[r²SCAN] Ti3C2N (C2/m), Mo substituting for Ti (site 2 of 2), 1 in 15: lattice constant a = 5.257 Å, b = 9.129 Å, lattice parameter c = 3.040 Å, ⟨dNN⟩ (dopant site, 6-fold coordination) = 2.167 Å, ΔV/V (per-atom volumes) = 0.221 %
[r²SCAN+rVV10] ScZr2NbC4 (Imma): ΔHf = -0.91 eV per atom
[rVV10] 4Ha-TaSe2, point defect Ru_Ta (site 1 of 3), 1 of 16 replaced (remark: doubtful: the cells may differ in a second way, such as a distortion that only some of them made, so their differences needn't come from the stated change): substitutional energy = 0.62 eV
[r²SCAN] tetragonal AgY5 (P4/mmm, tetragonal): lattice constant a = 3.573 Å, lattice parameter c = 14.26 Å, density ρ = 5.039 g/cm^3, mean nearest-neighbor separation = 3.353 Å, min. internuclear distance = 3.133 Å
[vdW-DF3-opt1] monoclinic ordered MoS1.2Se0.8 (Cm, monoclinic), nanosheet, 2L: ionisation energy = 5.49 eV
[BEEF-vdW] orthorhombic Al4N3P (Cmc21, orthorhombic), point defect O_N (site 1 of 2), 1 of 18 replaced: M_tot per cell = 0.999 Bohr magnetons, largest atomic spin magnetic moment = 0.069 Bohr magnetons
[HSE] orthorhombic Fr2Se3 (Cmc21, orthorhombic): theoretical minimum direct energy gap = 1.807 eV
[GGA-PBEsol] In4Ga3P2As5 (R3m), neutral P interstitial, 42-atom cell (remark: doubtful: the moment doesn't fit the electron count, so bands are partly filled on this k-mesh): M_tot per cell = 0.581 Bohr magnetons, largest atomic spin magnetic moment = 0.097 Bohr magnetons
[GGA-PBEsol] tetragonal Rh4La2MgSi3 (P-4m2, tetragonal): mean density of states in a window of roughly ±0.4 eV centred on EF = 0.591 states/eV per atom
[HSE] tetragonal YBa2O3F (P4/nmm, tetragonal), point defect Sr_Ba (5-fold site), 1 of 8 replaced (remark: doubtful: it includes the strain energy of another functional's geometry): substitutional energy = 0.13 eV
[GGA-PBEsol] trigonal ZnCu8La3 (P3m1, trigonal), neutral point defect Zn_Cu (next to 6 Cu, 5 La and 1 Zn), 36-atom simulation cell, with respect to the elemental phases: formation enthalpy = -0.35 eV
[r²SCAN] trigonal InWO4 (P-3m1, trigonal): V/N = 18.3 Å^3/atom